{"formula": "GaN", "case": "silver dopant on a gallium site (AgGa), net magnetization 1 μB (q = -1), 0 μB (q = -2), metastable geometry for q = -1", "xc": "r²SCAN", "remark": "such energies were too low in their lab check", "vertical emission energy if radiative (electron capture at charge -1) [eV]": 0.42, "vertical photoionization energy (electron release from charge -2) [eV]": 1.25, "vertical emission energy if radiative (hole capture at charge -2) [eV]": 1.12, "vertical photoionization energy (hole release from charge -1) [eV]": 1.94}
{"formula": "the gas-phase dissociative electron attachment e⁻ + SiMe2(OtBu) → SiMe2 + OtBu⁻", "xc": "PBE0-D3(BJ)//ωB97X-D3(BJ)", "remark": "not checked against measurements", "thermochemical threshold energy at 0 K [eV]": 2.16}